the study of doping limits (r²SCAN+rVV10, against HSE06's band edges) predicts that PZT 20/80 (Pb5ZrTi4O15) (Cmm2, no. 35) has a n-type doping limit below the conduction-band bottom of 0.75 eV and a p-type doping limit above the valence-band top of 0.39 eV.
the study of doping limits (r²SCAN, against HSE06's band edges) gives chalcopyrite BeSnAs2 a n-type doping limit below the conduction-band bottom of 0.09 eV and a p-type doping limit above the valence-band top of -0.37 eV.
the study of doping limits (r²SCAN, against HSE06's band edges) gives LiGaSe2 (Pna21) a n-type doping limit below the conduction-band bottom of 0.53 eV and a p-type doping limit above the valence-band top of 0.39 eV.
the study of doping limits (r²SCAN+rVV10, against HSE06's band edges) predicts that ZnAl2Se2S2 (C2) has a n-type doping limit below the conduction-band bottom of 0.53 eV, a p-type doping limit above the valence-band top of 0.99 eV and a higher doping limit of 0.99 eV.
the study of doping limits (r²SCAN+rVV10, against HSE06's band edges) gives Ag2CdSnSe3S (Cm) a n-type doping limit below the conduction-band bottom of 0.01 eV and a p-type doping limit above the valence-band top of 0.24 eV.
the study of doping limits (r²SCAN, against HSE06's band edges) gives Na2Sn4O9 (P-3c1) a n-type doping limit below the conduction-band bottom of -1.04 eV and a p-type doping limit above the valence-band top of 1.82 eV.
the study of doping limits (r²SCAN, against HSE06's band edges) gives chalcopyrite cadmium germanium diphosphide (I-42d, no. 122) a n-type doping limit below the conduction-band bottom of 0.01 eV, a p-type doping limit above the valence-band top of -0.07 eV and a higher doping limit of 0.01 eV.
the study of doping limits (r²SCAN, against HSE06's band edges) gives La3BiO6 (R-3) a n-type doping limit below the conduction-band bottom of 2.28 eV.
the study of doping limits (r²SCAN, against HSE06's band edges) predicts that NaMgBO3 (C2/c) has a n-type doping limit below the conduction-band bottom of 1.80 eV and a p-type doping limit above the valence-band top of 0.19 eV.
the study of doping limits (r²SCAN, against HSE06's band edges) gives hafnium carbodiimide (Hf(CN2)2) (Pbcn, no. 60) a n-type doping limit below the conduction-band bottom of 0.38 eV, a p-type doping limit above the valence-band top of 0.83 eV and a higher doping limit of 0.83 eV.
the study of doping limits (r²SCAN, against HSE06's band edges) gives Sr3AlSb3 (strontium aluminum antimonide) (Cmce, no. 64) a n-type doping limit below the conduction-band bottom of -0.10 eV, a p-type doping limit above the valence-band top of -0.05 eV and a lower doping limit of -0.10 eV.
the study of doping limits (r²SCAN+rVV10, against HSE06's band edges) predicts that CdZn4Te5 (cadmium zinc telluride) (P3m1, no. 156) has a n-type doping limit below the conduction-band bottom of 0.45 eV.
the study of doping limits (r²SCAN, against HSE06's band edges) predicts that ErAgTe2 (erbium silver telluride) (P-421m, no. 113) has a n-type doping limit below the conduction-band bottom of 0.65 eV, a p-type doping limit above the valence-band top of -0.26 eV and a lower doping limit of -0.26 eV.
the study of doping limits (r²SCAN, against HSE06's band edges) gives defect chalcopyrite cadmium indium telluride a n-type doping limit below the conduction-band bottom of 0.134 eV and a p-type doping limit above the valence-band top of 0.55 eV.
the study of doping limits (r²SCAN+rVV10, against HSE06's band edges) predicts that CuGa3As2Se2 (P-4m2, no. 115) has a n-type doping limit below the conduction-band bottom of 0.195 eV and a p-type doping limit above the valence-band top of -0.13 eV.
the study of doping limits (r²SCAN, against HSE06's band edges) predicts that Ga2SbP (I-42d) has a n-type doping limit below the conduction-band bottom of 0.08 eV, a p-type doping limit above the valence-band top of -0.76 eV and a lower doping limit of -0.76 eV.
the study of doping limits (r²SCAN, against HSE06's band edges) gives FeSi4P4 (P1, no. 1) a n-type doping limit below the conduction-band bottom of -0.394 eV and a p-type doping limit above the valence-band top of 0.53 eV.
the study of doping limits (r²SCAN, against HSE06's band edges) predicts that MgZn2Se3 (magnesium zinc selenide) (Cc, no. 9) has a n-type doping limit below the conduction-band bottom of -0.11 eV and a p-type doping limit above the valence-band top of -0.15 eV.
the study of doping limits (r²SCAN+rVV10, against HSE06's band edges) predicts that MgCdSe2 (magnesium cadmium selenide) (P-4m2, no. 115) has a n-type doping limit below the conduction-band bottom of -0.47 eV, a p-type doping limit above the valence-band top of 0.15 eV and a higher doping limit of 0.15 eV.
the study of doping limits (r²SCAN, against HSE06's band edges) predicts that AgAlTeS (I212121, no. 24) has a n-type doping limit below the conduction-band bottom of 0.76 eV.
the study of doping limits (r²SCAN+rVV10, against HSE06's band edges) gives ZnGaPS (R3m, no. 160) a n-type doping limit below the conduction-band bottom of 0.72 eV and a p-type doping limit above the valence-band top of 0.09 eV.
the study of doping limits (r²SCAN, against HSE06's band edges) gives Ag2CdSiTe4 (I-42m) a n-type doping limit below the conduction-band bottom of 0.59 eV, a p-type doping limit above the valence-band top of 0.07 eV and a lower doping limit of 0.07 eV.
the study of doping limits (r²SCAN, against HSE06's band edges) predicts that Rb4B9S9 (P-1) has a n-type doping limit below the conduction-band bottom of 1.12 eV.
the study of doping limits (r²SCAN, against HSE06's band edges) gives LuSnF7 (lutetium tin fluoride) (P21/c, no. 14) a n-type doping limit below the conduction-band bottom of 1.15 eV.
the study of doping limits (r²SCAN+rVV10, against HSE06's band edges) predicts that Cd3Te2Se (Cc, no. 9) has a n-type doping limit below the conduction-band bottom of -0.50 eV, a p-type doping limit above the valence-band top of -0.19 eV and a higher doping limit of -0.19 eV.
the study of doping limits (r²SCAN+rVV10, against HSE06's band edges) predicts that CaAl2Si2-type BaMg2As2 (P-3m1) has a n-type doping limit below the conduction-band bottom of -0.707 eV and a p-type doping limit above the valence-band top of -0.05 eV.
the study of doping limits (r²SCAN+rVV10, against HSE06's band edges) gives Pb4SnTeS4 (R3m, no. 160) a n-type doping limit below the conduction-band bottom of 0.09 eV and a p-type doping limit above the valence-band top of -0.11 eV.
the study of doping limits (r²SCAN+rVV10, against HSE06's band edges) predicts that magnesium carbodiimide (MgCN2) (R-3m, no. 166) has a n-type doping limit below the conduction-band bottom of 0.74 eV and a p-type doping limit above the valence-band top of 0.99 eV.
the study of doping limits (r²SCAN+rVV10, against HSE06's band edges) gives CaSb4Te7 (P-3m1, no. 164) a n-type doping limit below the conduction-band bottom of 0.56 eV and a p-type doping limit above the valence-band top of 0.21 eV.
the study of doping limits (r²SCAN, against HSE06's band edges) predicts that Ca5In2Sb6 (Pbam) has a n-type doping limit below the conduction-band bottom of -0.27 eV and a p-type doping limit above the valence-band top of -0.55 eV.
the study of doping limits (r²SCAN+rVV10, against HSE06's band edges) predicts that CdGaSbTe (R3m, no. 160) has a n-type doping limit below the conduction-band bottom of -0.37 eV and a p-type doping limit above the valence-band top of -0.05 eV.
the study of doping limits (r²SCAN+rVV10, against HSE06's band edges) gives Al4SnSb2Te (I-42m) a n-type doping limit below the conduction-band bottom of 0.773 eV and a p-type doping limit above the valence-band top of 0.72 eV.